At the MACE-MPA-0 (machine-learned potential) level, a neutral O vacancy (next to 2 Mg and 2 Zn) in MgZn3O4 [Amm2] (32-atom cell, from the pure elements) shows a defect formation energy of 5.29 eV.
At the MACE-MPA-0 (machine-learned potential) level, B$_{\mathrm{Ni}}^{0}$ in FeNiB [Ima2] (24-atom supercell, elemental reference states) shows a defect formation energy of 1.55 eV.
At the LDA level, a neutral H interstitial in hexagonal HgO [P3121] (24-atom cell, O-rich) (remark: doubtful: it includes the strain energy of another functional's geometry) shows a defect formation energy of -0.59 eV.
At the r2SCAN level, Vac$_{\mathrm{Mo}}^{0}$ in WMo$_{2}$Si$_{6}$ [C222] (36-atom supercell, elemental reference states) shows a defect formation energy of 3.12 eV.
At the PBE level, Vac$_{\mathrm{Zr}}^{0}$ in C49 ZrSi$_{2}$ (30-atom simulation cell, Si-rich chemical potentials) shows a defect formation energy of 1.69 eV.
At the PBEsol level, a neutral Sb vacancy in Al2SbAs [P-4m2] (32-atom cell, from the pure elements) shows a defect formation energy of 2.72 eV.
At the r2SCAN+rVV10 level, Vac$_{\mathrm{S}}^{0}$ (site 2 of 2) in rhombohedral WS$_{2}$ (36-atom simulation cell, W-rich chemical potentials) (remark: doubtful: it includes the strain energy of another functional's geometry) shows a defect formation energy of 1.75 eV.
According to rSCAN, a neutral Si-on-Co antisite in IrCo3Si4 [R3] (32-atom cell, from the pure elements) (remark: doubtful: it includes the strain energy of another functional's geometry) has a defect formation energy of 3.76 eV.
At the PET-MAD-S 1.6 (machine-learned potential) level, a neutral Sc-on-Y antisite in Sc2YN3 [P-3m1] (24-atom cell, from the pure elements) shows a defect formation energy of -0.49 eV.
According to PBEsol, a neutral V-on-Al antisite in VFe2Al [Fm-3m] (32-atom cell, from the pure elements) has a defect formation energy of 1.08 eV.
According to RPBE, Vac$_{\mathrm{N}}^{0}$ (next to 3 Hf, 2 Ti and 1 Zr) in Hf$_{2}$ZrTi$_{2}$N$_{5}$ [C2/m] (30-atom supercell, elemental reference states) (remark: doubtful: it includes the strain energy of another functional's geometry) has a defect formation energy of 3.17 eV.
According to PBE, Li$_{\mathrm{In}}^{0}$ in alpha-LiFeO2-type LiInO$_{2}$ (+1.2% biaxial (001) strain, 32-atom supercell, elemental reference states) (remark: doubtful: it includes the strain energy of another functional's geometry) has a defect formation energy of 2.76 eV.
At the PBE level, Vac$_{\mathrm{O}}^{0}$ (site 2 of 3) in NaLiTaNbO$_{6}$ [C2] (30-atom supercell, elemental reference states) shows a defect formation energy of 5.71 eV.
According to WC, Vac$_{\mathrm{Sb}}^{0}$ (site 2 of 2) in AlGaAsSb [Pm] (32-atom supercell, elemental reference states) (remark: doubtful: it includes the strain energy of another functional's geometry) has a defect formation energy of 1.65 eV.
At the r2SCAN level, Vac$_{\mathrm{Nb}}^{0}$ (site 3 of 4) in Hf$_{3}$Nb$_{5}$N$_{8}$ [Pmm2] (32-atom supercell, elemental reference states) (remark: doubtful: it includes the strain energy of another functional's geometry) shows a defect formation energy of 1.63 eV.
At the PBE level, a neutral Sb-on-P antisite in In3GaPSb3 [Pmm2] (32-atom cell, from the pure elements) shows a defect formation energy of -0.07 eV.